crystal; case; theory; average distance between the defect Si atom and 4 neighboring N atoms [Å]
aluminum nitride; Si dopant on an Al site adjacent to a Ti dopant on an Al site (Si_Al–Ti_Al), charge +1, C1 symmetry; PBEsol at r2SCAN's lattice; 1.772